Computed values

CoNi₂RuCu₃ (Imm2) / OFR2 (remark: doubtful: it includes the strain energy of another functional's geometry) / formation energy 0.18 eV atom⁻¹